Calculated properties

Within SCAN, InB7P8 [Pmm2] is found to have an electronic density of states near the Fermi level (within about 0.4 eV) of 0.089 states/eV per atom.
Within DFT (PBE), RuCo₃Si₈ [C2/m] (at p = 4.5 GPa) is found to have an electronic density of states near the Fermi level (within about 0.4 eV) of 0.415 states/eV per atom.
CoGe [Pnma] was studied in RPBE (remark: doubtful), where its electronic density of states near the Fermi level (within about 0.4 eV) equals 0.765 states/eV per atom.
Hf₆TaNbC₈ [C2/m] was studied in rev-vdW-DF2, where its electronic density of states near the Fermi level (within about 0.4 eV) equals 0.219 states/eV per atom.
Within DFT (PBE), hexagonal MnPtGa [P6₃/mmc] (↑↓↑↓ spin stacking of (0001) planes) is found to have an electronic density of states near the Fermi level (within about 0.4 eV) of 0.537 states/eV per atom, a maximum spin magnetic moment on a single atom of 3.528 μB and an E − EFM (FM-initialized reference) of -25.77 meV per Mn atom.
Within DFT (r2SCAN), Sr₂NbRuO₆ [I4/m] (remark: doubtful) is found to have an electronic density of states near the Fermi level (within about 0.4 eV) of 0.251 states/eV per atom and an electron spin polarization in an energy window around EF of -88.50 %.
Within DFT (PBE), L10 AuAg [P4/mmm] is found to have an electronic density of states near the Fermi level (within about 0.4 eV) of 0.299 states/eV per atom and an energy relative to the ordered R3̄m structure of -16.14 meV per atom.
Si5GeP8 [Pm] was studied in WC, where its electronic density of states near the Fermi level (within about 0.4 eV) equals 0.126 states/eV per atom.
Within WC, polarite (BiPd) is found to have an electronic density of states near the Fermi level (within about 0.4 eV) of 0.472 states/eV per atom.
W₂MoSnS₈ [P6̄m2] was studied in rev-vdW-DF2, where its electronic density of states near the Fermi level (within about 0.4 eV) equals 0.093 states/eV per atom.
W₈CoNiSi₂ [P422] ((001) in-plane biaxial strain of -4.5%) was studied in DFT (PBEsol), where its electronic density of states near the Fermi level (within about 0.4 eV) equals 0.595 states/eV per atom, its E_strained − E_unstrained equals 114.8 meV per atom and its ⟨σ∥⟩ (tension positive) equals -29.74 GPa.
NbZrSi₂O₈ [I4̄m2] ((110) in-plane biaxial strain of +3%) was studied in DFT (r2SCAN), where its electronic density of states near the Fermi level (within about 0.4 eV) equals 0.230 states/eV per atom.
Ti₃C₂Ge MAX phase was studied in DFT (PBEsol), where its electronic density of states near the Fermi level (within about 0.4 eV) equals 0.307 states/eV per atom.
ordered ZrS₁.₅Te₀.₅ [Pmn2₁] ((010) in-plane biaxial strain of -3%) was studied in DFT (PBE) (remark: doubtful), where its electronic density of states near the Fermi level (within about 0.4 eV) equals 0.407 states/eV per atom.
Within DFT (LDA), NbW₂MoS₈ [Pmm2] ((010)-plane biaxial strain: +3%, cell clamped out of plane) is found to have an electronic density of states near the Fermi level (within about 0.4 eV) of 0.227 states/eV per atom, an E_strained − E_unstrained of 27.01 meV per atom and a ⟨σ∥⟩ (tension positive) of 7.970 GPa.
Within AM05, TiTaC [Imma] ((001) in-plane biaxial strain of +1.5%) (remark: doubtful: the average over energy may be far from the value at the Fermi level itself, and can even change the other way) is found to have an electronic density of states near the Fermi level (within about 0.4 eV) of 0.606 states/eV per atom.
ordered Si₃.₅Ge₀.₅C₃ [Cm] (at p = 8 GPa) was studied in AM05, where its electronic density of states near the Fermi level (within about 0.4 eV) equals 0.154 states/eV per atom.
Within DFT (r2SCAN), Na₉Ga₄ [Cmcm] ((001) in-plane biaxial strain of +2%) (remark: doubtful) is found to have an electronic density of states near the Fermi level (within about 0.4 eV) of 0.363 states/eV per atom.
MnFe₂Ni₃ [C2/m] ((100) in-plane biaxial strain of -1.5%) was studied in BLYP, where its electronic density of states near the Fermi level (within about 0.4 eV) equals 0.991 states/eV per atom, its electron spin polarization in an energy window around EF equals 4.90 % and its maximum spin magnetic moment on a single atom equals 2.663 μB.
Si₈GeCSn₆ [Cm] (uniaxial strain ∥ [001]: +0.8%) was studied in DFT (PBE), where its electronic density of states near the Fermi level (within about 0.4 eV) equals 0.211 states/eV per atom, its E_strained − E_unstrained equals 0.250 meV per atom and its σ (uniaxial, tension positive) equals 0.434 GPa.
Hf₈Al₄CN₃ [P3̄m1] was studied in DFT (r2SCAN), where its electronic density of states near the Fermi level (within about 0.4 eV) equals 0.324 states/eV per atom.
AlB₂P₃ [P3̄m1] was studied in PBE+D3(BJ), where its electronic density of states near the Fermi level (within about 0.4 eV) equals 0.242 states/eV per atom.
Within PW91, CrMn2GaN [P4/mmm] (P4/mmm order with 33% unlike pairs) is found to have an electronic density of states near the Fermi level (within about 0.4 eV) of 0.921 states/eV per atom, an electron spin polarization in an energy window around EF of 2.81 % and a maximum spin magnetic moment on a single atom of 1.282 μB.
Within rev-vdW-DF2, LaAl₃C₃ [P6₃/mmc] (at p = 6 GPa) is found to have an electronic density of states near the Fermi level (within about 0.4 eV) of 0.187 states/eV per atom.
Ru₂PtAg [P3m1] ((0001) in-plane biaxial strain of -1.5%) was studied in DFT (PBEsol), where its electronic density of states near the Fermi level (within about 0.4 eV) equals 0.668 states/eV per atom and its ⟨σ∥⟩ (tension positive) equals -8.800 GPa.
MnFe₂Ni₉ [Cmmm] was studied in DFT (PBE), where its electronic density of states near the Fermi level (within about 0.4 eV) equals 0.802 states/eV per atom, its electron spin polarization in an energy window around EF equals -39.73 % and its maximum spin magnetic moment on a single atom equals 3.268 μB.
YTaAg₂Cu₈ [R3m] was studied in DFT (r2SCAN), where its electronic density of states near the Fermi level (within about 0.4 eV) equals 0.412 states/eV per atom.
Pb₅Ge₂Si₅ [P3m1] was studied in DFT (LDA), where its electronic density of states near the Fermi level (within about 0.4 eV) equals 0.348 states/eV per atom.
TaCo₃ [R3̄m] was studied in DFT (PBEsol), where its electronic density of states near the Fermi level (within about 0.4 eV) equals 1.133 states/eV per atom.
rock-salt ZrN [Fm3̄m] was studied in DFT (PBEsol), where its electronic density of states near the Fermi level (within about 0.4 eV) equals 0.315 states/eV per atom and its largest normal-mode wavenumber at the simulation cell's Brillouin-zone center equals 501.2 1/cm.
BaPbRu₂O₆ [P4/nbm] was studied in DFT (PBEsol), where its electronic density of states near the Fermi level (within about 0.4 eV) equals 0.626 states/eV per atom, its electron spin polarization in an energy window around EF equals -9.18 %, its maximum spin magnetic moment on a single atom equals 0.962 μB and its energy relative to the ordered I4̄2m structure equals 4.814 meV per atom.
Ta₂WPtSe₈ [P3m1] was studied in DFT (LDA), where its electronic density of states near the Fermi level (within about 0.4 eV) equals 0.523 states/eV per atom.